DFT results

At the transition-state theory on rev-vdW-DF2//r²SCAN+rVV10 level, the reaction hexyne → C6H10(HO)* (in which the surface's Si-O bond parts, with what it took from the surface in brackets; hexyne = 3-hexyne) on a-SiO2 slab with 4.1 surface OH per nm² (1.45 nm² surface unit cell, gas-phase pressure of 10 Pa) (remark: this method missed its lab check on sticking probabilities; one patch of a glass that a learned potential made; the slab has a lower form; with estimated vibrations) shows a log10 of the site-normalized net reaction rate in s⁻¹ at 150 °C, with competing channels neglected of -14.1, a log10 of the site-normalized net reaction rate in s⁻¹ at 250 °C, with competing channels neglected of -11.6, a log10 of the site-normalized net reaction rate in s⁻¹ at 350 °C, with competing channels neglected of -10.0 and a log10 of the site-normalized net reaction rate in s⁻¹ at 450 °C, with competing channels neglected of -8.9.